Computed values

DFT-r2SCAN run on RbMg4PAs2 [P4/mmm] finished: C13 = 9.12 GPa, C33 = 45.20 GPa, C44 = 7.12 GPa, Poisson's ratio (Voigt–Reuss–Hill average) = 0.254, polycrystalline P-wave velocity = 4.288 km/s, transverse acoustic velocity vT in polycrystalline form = 2.461 km/s
DFT-r2SCAN run on SnTi7 [I4/mmm] (remark: doubtful) finished: C13 = 87.52 GPa, C33 = 149.7 GPa, C44 = 60.99 GPa, largest atomic spin magnetic moment = 1.252 μ_B, Poisson's ratio (Voigt–Reuss–Hill average) = 0.336, polycrystalline P-wave velocity = 5.521 km/s
DFT-r2SCAN run on Cu4MnTe4 [I-42m] finished: C13 = 46.55 GPa, C33 = 81.59 GPa, C44 = 25.86 GPa, largest atomic spin magnetic moment = 4.124 μ_B, Poisson's ratio (Voigt–Reuss–Hill average) = 0.335, polycrystalline P-wave velocity = 3.610 km/s
DFT-HSE06 run on ScSrS2 [R-3m] finished: C13 = 51.74 GPa, C33 = 136.8 GPa, C44 = 65.91 GPa, Poisson's ratio (Voigt–Reuss–Hill average) = 0.228, polycrystalline P-wave velocity = 6.171 km/s, transverse acoustic velocity vT in polycrystalline form = 3.663 km/s